DFT results

Crystal  Symmetry  System  Theory  Remark  Result
one Si atom on free-standing monolayer h-BN with a single B vacancy whose 3 rim atoms are replaced by O  -  -  r2SCAN+rVV10  bonds of the sheet break open; the atom probably desorbs more easily than it passes  zero-point correction to the translocation barrier relative to the initial adsorption site 0.00 eV
low-k organosilicate glass (SiCOH) with a 1:3 CH3:Si ratio (Si30C10O55H30 supercell)  -  reaction Si-O + HBr → Si-Br + H-O of one molecule with one Si-O bond, in the reaction product, for a 1.63 Å bond chosen as representative, where the Si under attack was bound to 3 O and 1 C and the departing O to 2 Si at 144° to the bond  r2SCAN+rVV10  the glass is a bond-switching model; the attacked bond doesn't fully break  q_Bader(attacked Si) 3.04 e; Bader charge on the leaving O atom -1.53 e; Bader charge of the molecule-derived Br -0.70 e; partial charge (Bader) on the transferred H 0.68 e
monoclinic WO3 (tungsten(VI) oxide)  P2_1/c  Ni in an interstitial position, each chemical potential set to the energy per atom of the pure element  r2SCAN with HSE06 band edges  a lower state may be missing; not checked against measurements  E_form (EF at midgap) -1.88 eV; stable charge state q at midgap EF 2 e
clean AlN(10-10)  -  F atom (in BF2; bonded to B) of reacted BF3 (split into BF2 (on Al and N) and F (on Al)), adsorbed at an areal density of 1.08/nm²  r2SCAN ΔSCF on r2SCAN+rVV10 geometries  not checked against measurements; other products may be lower  chemical shift ΔEb of the fluorine 1s binding energy relative to fluorine bonded to boron in BF3 vapour -2.24 eV; initial-state component of the F 1s binding energy shift with respect to F bound to B in gaseous BF3 -0.41 eV; F 1s BE shift due to final-state effects, referenced to F bound to B in BF3 vapor -1.83 eV
low-cristobalite SiO2(101) (single-silanol coverage: 4.9 nm⁻²)  -  band of the O-H stretch of hydrogen-bonded OH bonded to Si (mixed with the O-H stretch of hydrogen-bonded OH bonded to Hf and Si; one mode per cell) at the reacting site after the step O-HfI3* + H2O → O-HfI2(OH)* + HI (earlier: HfI4 binds at O-H and loses I as HI), in-plane cell area of 1.6 nm²  DFT-PBEsol  the product may have lower forms  mean bond length ⟨r⟩ of the stretching bonds 1.008 angstrom
Ge-Ge bond oxidation of Ge(OH)3-GeH3 (germanium cluster model) by peracetic acid with HF in aqueous solution  -  +3 explicit H2O, [preassociated etchant] = 1 M, stepwise oxidation  LC-ωPBE-D3(BJ)/SMD//B3LYP-D4  this method missed its lab check; the change with temperature is unreliable; ωB97M-V's barriers for Ge and SiGe are far above those from measured etch rates  log10 k (Eyring, per bond, k in s⁻¹, 80 °C, 1 M preassociated etchant) -7.0
amorphous Ga-Zn oxide (Ga:Zn = 2:1)  -  O atom (bonded to 2 Ga and 1 Zn; 3.15 Å from the defect) at an O vacancy holding one H (charge -1; as H on metal; the missing O was bonded to 3 Ga; nearest metals Ga at 1.5 Å, Ga at 1.7 Å, Ga at 2.1 Å, Zn at 3.6 Å and Ga at 3.6 Å)  DFT-r2SCAN  such values missed their lab check; a learned potential made the glass; metals trap two of the electrons  ¹⁷O quadrupole coupling constant (C_Q) 5.36 MHz; asymmetry parameter of the nuclear quadrupole interaction 0.43
gas-phase dissociative electron attachment e⁻ + Cu(acac)(C2Me2) → Cu(acac)⁻ + MeC≡CMe  -  C2Me2: 2-butyne, acac: acetylacetonato  B2GP-PLYP-D3(BJ)//ωB97X-D3(BJ)  not checked against measurements  reaction threshold energy from thermochemistry at 0 K 1.48 eV
hydroxylated h-La2O3(0001) (10.0 OH nm⁻²)  -  band of the O-H stretch of weakly hydrogen-bonded OH bonded to three La (the higher in wavenumber of 2 such; 2 modes per cell) at the reacting site after the step O-H* + HfCl4 → O-HfCl3* + HCl, in-plane cell area of 1.2 nm²  rev-vdW-DF2  not checked against measurements; one of several forms of this termination; the product may have lower forms  infrared intensity per cell for polarization perpendicular to the surface 46 km/mol
the reaction H2O* + O* → 2 OH* on Si-terminated Mo3Si(110) precovered with 11.8 O per nm²  -  1.35 nm² cell  rev-vdW-DF2  this method missed its lab check on clean surfaces' barriers; the surface itself rearranges; the layer has a lower arrangement that the search missed; the layer rearranges into a higher form than its reference, and a lower one may exist; the top lies below the separated reactants or products  transition-state energy relative to the separately adsorbed products 0.87 eV
O_i defect in amorphous In-Ga-Zn oxide, cation ratio In:Ga:Zn = 1:3:6  -  at a site where it rests at charge 0 as a peroxide ion, with O bonded to Ga at 1.94 Å, Ga at 1.97 Å, Zn at 2.35 Å, and O bonded to Zn at 2.06 Å, Zn at 2.32 Å, Zn at 2.49 Å  DFT-r2SCAN  a learned potential made the glass; not checked against measurements, and a related check on crystals missed; a single hole may be bound too weakly; one site in one model; a lower form of another sort isn't counted; the holes would rather be in the valence band  (-/2-) double acceptor level above the valence band -0.31 eV
4H-silicon carbide  -  complex of a substitutional B impurity at the C site and a substitutional P impurity at the Si site, 4H polytype, charge +1, spin 1/2, on the quasi-cubic site of C and the quasi-cubic site of Si, about C1 symmetry, nucleus: B with 1 P at 1.87 Å and 3 Si at 1.95 to 2.02 Å, part of the defect and with the most spin  DFT-HSE06  -  ¹¹B quadrupolar coupling constant CQ 1.54 MHz; nuclear quadrupole coupling asymmetry η 0.77; integrated spin magnetization in the atom's Voronoi volume 0.309 electrons; integrated s spin density inside the atomic PAW sphere 0.010 electrons; local p-channel spin population (PAW-sphere projection) 0.178 electrons
solid C10H14GeN2 (SMILES CC(C)(C)[N]1[Ge][NH]c2ccccc21)  -  molecular crystal in the P-1 structure, primitive cell of 16 formula units  rev-vdW-DF2  -  average Ge–N bond length 1.894 angstrom; smallest intermolecular Ge–Ge separation 3.73 angstrom; closest approach of germanium and hydrogen atoms in different molecules 2.81 angstrom; closest approach of carbon and hydrogen atoms in different molecules 2.30 angstrom
cubic GaP (gallium(III) phosphide)  F-43m  under (111)[-1-12] shear, all other stress components relaxed  RPBE  not checked against measurements  engineering shear strain at peak shear stress 29.4 %
amorphous Ga-Zn oxide (Ga:Zn = 5:1)  -  Ga atom (bonded to 4 O; to 5 O without the defect; 2.38 Å from the defect) at an O vacancy (charge +2; the missing O was bonded to 3 Ga; nearest metals Ga at 2.2 Å, Ga at 2.3 Å, Ga at 2.4 Å, Ga at 2.9 Å and Ga at 3.3 Å)  HSE06 on r2SCAN geometries  such values missed their lab check; a learned potential made the glass  ⁷¹Ga quadrupole coupling constant (C_Q) 15.6 MHz
cubic AuAl2 (purple gold)  Fm-3m  Mg in solid solution, chemical potentials bounded by the elemental phases or spontaneous vacancy formation, competing compounds not considered  PBEsol on r2SCAN geometries  the same calculation in r2SCAN missed its lab check  activation energy for Al-vacancy-mediated diffusion at equilibrium under Au-rich conditions, referenced to the most stable site 2.19 eV; Al-rich equilibrium activation enthalpy of diffusion via V_Al, with its most stable site as the zero of energy 2.87 eV
amorphous InGaZnO4 with 6.9 OH groups/nm²  -  In atom (in C5H8InO3; bonded to 3 O, and to 3 O of the surface) of the adsorbed product of the step O-In(acac)2* + H2O → O-In(OH)(acac)* + Hacac (earlier: In(acac)3 binds at O-H and loses acac as Hacac), adsorbed at an areal density of 0.86/nm²  HSE06 ΔSCF on r2SCAN+rVV10 geometries  its lab check passed, but had no case like this; one small patch, and a learned potential made the glass; the surface is metastable, as it has a lower form; the product may have lower forms  In 3d5/2 core-level shift with respect to the substrate line 0.22 eV
beta-gallium(III) oxide  C2/m  substitutional Ir impurity at the Ga site, 6-coordinate Ga site, mean Ga–O bond length 2.00 Å, spin-only moments 1 μB (charge +1) and 0 μB (charge 0)  DD-r2SCAN  the host also self-traps holes; such barriers missed their lab check, and real ones can be far lower  Marcus barrier for valence-band hole capture by the 0 charge state 1.34 eV
a free-standing (010) film of 10 cation layers cut from θ (C2/m) Al2O3  -  indexed on a 11.8 × 2.9 × 5.6 Å cell, with 3 HF taken up on each face per 64 Å² cell  one-shot HSE06 on r2SCAN+rVV10 orbitals and geometries  not checked against measurements; sensitive to the arrangement of H  ionization potential change ΔI compared with the bare slab (bulk valence band top to vacuum level, both faces averaged) -0.22 eV
amorphous In-Ga-Zn-O (In:Ga:Zn = 1:1:2)  -  Zn atom (bonded to 4 O; 3.83 Å from the defect) at an O vacancy (charge +2; the missing O was bonded to 2 In and 2 Zn; nearest metals Zn at 1.8 Å, In at 2.3 Å, In at 2.3 Å, Zn at 2.8 Å and Ga at 3.3 Å)  DFT-r2SCAN  such values missed their lab check; a learned potential made the glass  C_Q(⁶⁷Zn) 6.4 MHz; asymmetry parameter of the nuclear quadrupole interaction 0.82
Mo2C  Pbcn  O trapped at a vacancy of C, O next to 6 Mo  RPBE on rescaled r2SCAN geometries  not checked against measurements; the lowest interstitial has a host atom off its site, which may take a high barrier to reach; in the undisturbed crystal it would dissolve less, bind to vacancies more strongly and perhaps move faster  binding energy Eb between the vacancy and the O interstitial (zero-point vibrations omitted, positive if binding is favourable) 1.26 eV; Eb(O–vacancy) for interstitial O (positive = bound, incl. r²SCAN ZPE) 1.30 eV
tetragonal CuAu  P4/mmm  cleavage along the (100) plane, L1_0 structure, cleaved at an interlayer spacing of 2.01 Å, mixed Cu-Au termination on both surfaces  DFT-r2SCAN  -  areal density of broken bonds 55.4 per nm²; elastic stiffness C′_33 (x′_3 along the plane normal) 201 GPa
amorphous ternary oxide containing indium and zinc in a mole ratio of 2 to 1  -  In atom (bonded to 6 O at 2.16 to 2.33 Å), quenched structure 4, no defects  HSE06 on r2SCAN geometries  such values missed their lab check, which had only other elements; a learned potential made the glass  ¹¹⁵In NQCC (C_Q) -74 MHz
Al(CH3CH(CH2)CH3)2I adsorbed on Al/Cu-terminated θ-CuAl2(101)  -  -  rev-vdW-DF2  some starts fell apart, so it may be short-lived  d(Al–I) in the adsorbate 2.85 angstrom
vacant O site near the interface of the HfO2/SiO2 stack on the (001) face of Si  -  0.8 Å into amorphous SiO2 from interface 3 (second SiO2/HfO2 interface), site bonded to 2 Hf and 1 Si  DFT-HSE06  one site in one model; one charge is only metastable; the defect moves or rebonds away from this site; not converged with the cell's size; this method missed its lab check; includes rebonding  configuration-coordinate difference ΔQ between the +2 and 0 charge states 11.2 amu^½ Å
amorphous In-Ga-Zn-O (In:Ga:Zn = 1:1:4)  -  O atom (bonded to 2 In and 2 Zn; 3.10 Å from the defect) at interstitial H (charge -1; as a hydroxyl; nearest metals Zn at 2.5 Å, In at 2.6 Å, Zn at 2.9 Å, In at 2.9 Å and Zn at 3.4 Å)  LAK on r2SCAN geometries  such values missed their lab check; a learned potential made the glass; metals trap two of the electrons, and in HSE06 such forms are almost never as stable as charge +1; includes a lasting rearrangement of the glass  ¹⁷O quadrupole coupling constant (C_Q) 3.17 MHz
Ni dissolved interstitially in a-SiCN:H with 21% H  -  q = -1, average of the lowest-energy sites of the cells  DFT-r2SCAN  the glass is a bond-switching model; the guest binds to a flaw of the glass in some cells  QB(Ni) -0.14 e; N↑ − N↓ 1 Bohr magnetons
hexagonal wurtzite-phase CdS, space group P6₃mc (No. 186), with Ga on 6.25% of the Cd sites (1.2×10^21 cm^-3)  -  r2SCAN+rVV10 cell dimensions of the dopant-free crystal, periodic dopants in the neutral charge state, local point group 3m  DFT-r2SCAN  not checked against measurements  mean Ga nearest-neighbour bond length 2.370 angstrom; shortest nearest-neighbour bond length at the gallium atom 2.365 angstrom; longest bond length around Ga 2.372 angstrom; distance of Ga from the ideal lattice position 0.01 angstrom; average nearest-neighbor distance of the replaced atom in the undoped crystal 2.534 angstrom
α-PdCl2(110)  -  reaction Pd* + 2 Cl* + 2 PEt3(g) → Pd vacancy + PdCl2(PEt3)2(g) at a top Pd atom (originally bonded to 4 Cl), 1.55 nm² cell  HSE06-D3(BJ)//r2SCAN+rVV10  not checked against measurements  overall energy of reaction per atom etched 0.23 eV
reaction Cu(acac)2* → Cu(CH3C(O)CHC(CH2)O)(acac)* + H* on Al/Cu-terminated η2-CuAl(001) (axes b < c < a)  -  acac: acetylacetonate  harmonic transition-state theory on RPBE//rev-vdW-DF2  it probably has a faster way to split  log10(kf/s⁻¹) at 200 °C 3.5; log10(kf/s⁻¹) at 300 °C 4.8; log10(kf/s⁻¹) at 400 °C 5.8; 300 °C reverse rate constant per site at unit coverages, log10(k/s⁻¹) 2.6; reactive sticking coefficient at 300 °C (log10) 0.0
amorphous In-Zn oxide (In:Zn = 1:1)  -  O atom (bonded to 3 In and 1 Zn; 3.92 Å from the defect) at interstitial H (charge +1; as a hydroxyl; nearest metals In at 2.4 Å, Zn at 2.4 Å, In at 2.7 Å, Zn at 2.7 Å and In at 2.7 Å)  DFT-r2SCAN  such values missed their lab check; a learned potential made the glass  ¹⁷O quadrupole coupling constant (C_Q) 2.10 MHz; asymmetry parameter of the nuclear quadrupole interaction 0.75
O vacancy with 2 added H atoms near the amorphous Al2O3/amorphous SiO2 interface  -  2.6 Å into the a-Al2O3 from interface 1  DFT-r2SCAN  one site in one model; one charge is only metastable; the passivant doesn't stay bonded at the defect; includes a wider rearrangement of the stack; the same calculation in HSE06 missed its lab check  Et − Ev (+3/+2), a-Al2O3 -0.85 eV